Simulation summary

Crystal, Symmetry, System, Method, Result, measured
BaCa3Cu, Cmcm, -, PBE, density 2.73 g/cm³; cohesive energy 2.28 eV/atom; states at Fermi level 0.84 per eV per atom, -
CaSn2Tl, P4/mmm, -, r2SCAN, density 7.35 g/cm³; energy above competing phases 73 meV/atom; cohesive energy 3.01 eV/atom; states at Fermi level 0.49 per eV per atom, -
NSr2Tl, P6_3/mmc, -, r²SCAN+rVV10, density 6.10 g/cm³; cohesive energy 3.37 eV/atom, -
LaNi2Sn2, I4/mmm, -, r2SCAN, density 7.88 g/cm³; energy above competing phases 45 meV/atom; cohesive energy 4.48 eV/atom; states at Fermi level 0.75 per eV per atom, -
IIn, Cmcm, -, r2SCAN, density 5.31 g/cm³; energy above competing phases -42 meV/atom; cohesive energy 2.37 eV/atom, "density 5.31 g/cm³, cohesive energy 2.35 eV per atom"
BaI3Rb, Cmcm, -, r2SCAN, density 3.98 g/cm³; energy above competing phases 31 meV/atom; cohesive energy 3.24 eV/atom, -
Li2CdRe2N6, R3, -, PBE, density 7.54 g/cm³; energy above competing phases 264 meV/atom; cohesive energy 4.66 eV/atom, -
CuScSn, P6_3mc, -, optB86b-vdW, density 6.65 g/cm³; energy above competing phases -107 meV/atom; states at Fermi level 0.17 per eV per atom, -
CrMn2NaO6, P6_3/mcm, -, r²SCAN+U, density 3.75 g/cm³, -
O3Sc2, R-3c, -, r2SCAN, density 3.92 g/cm³; energy above competing phases 37 meV/atom; cohesive energy 7.14 eV/atom, "O3Sc2 (Ia-3): cohesive energy 7.07 eV per atom (heats of formation); O3Sc2 (cubic, Ia-3): density 3860 kg/m³"
zinc-blende OZn, -, -, r²SCAN+rVV10, density 5.78 g/cm³; energy above competing phases 9 meV/atom; cohesive energy 3.92 eV/atom, "OZn (P63mc): cohesive energy 3.77 eV per atom; OZn (zincite, P63mc): density 5.6 g/cm³"
FeTiO3, C2/c, -, r²SCAN+U, density 4.67 g/cm³; energy above competing phases 50 meV/atom, "FeTiO3 (ilmenite, R-3): density 4.788 g/cm³"
MgCoH7, C2/c, -, PBEsol, density 1.97 g/cm³, -
K2Mn(SO4)2·2H2O, P-1, -, r²SCAN+U, density 2.66 g/cm³; energy above competing phases -3 meV/atom, -
Bi2CrLiTi4, I4/mcm, -, r2SCAN, density 7.34 g/cm³; energy above competing phases 9 meV/atom; cohesive energy 3.81 eV/atom; states at Fermi level 0.29 per eV per atom, -
BaO6Os2, Amm2, -, r2SCAN, density 8.21 g/cm³; energy above competing phases 50 meV/atom; cohesive energy 5.57 eV/atom, -
wurtzite-derived Mg2N3P, -, -, r2SCAN, density 3.12 g/cm³; cohesive energy 4.65 eV/atom, -
B3Re5V, C222, spin polarization neglected, r2SCAN, density 16.58 g/cm³; cohesive energy 7.14 eV/atom; states at Fermi level 0.432 per eV per atom, -
Cr3Ni3P2Si, P-62m, -, r2SCAN, density 6.48 g/cm³; cohesive energy 4.53 eV/atom; states at Fermi level 0.535 per eV per atom, -
Cu2SiO4, I41/amd, -, r2SCAN, density 4.94 g/cm³; energy above competing phases 70 meV/atom; cohesive energy 5.06 eV/atom, -
Ag2HgO2, P4_12_12, -, r²SCAN+rVV10, density 9.51 g/cm³; energy above competing phases -16 meV/atom; cohesive energy 2.85 eV/atom, -
LaTe, P63/mmc, -, r²SCAN+rVV10, density 6.40 g/cm³; states at Fermi level 0.636 per eV per atom, "LaTe (cubic, Fm-3m): density 6.68 g/cm³ (theoretical density)"
C2H4O3Se, P-1, -, r²SCAN+D4, density 2.53 g/cm³; energy above competing phases 405 meV/atom, -
Ni3Zn, I4/mmm, -, r2SCAN, density 9.11 g/cm³; energy above competing phases 13 meV/atom; cohesive energy 3.97 eV/atom; states at Fermi level 0.70 per eV per atom, -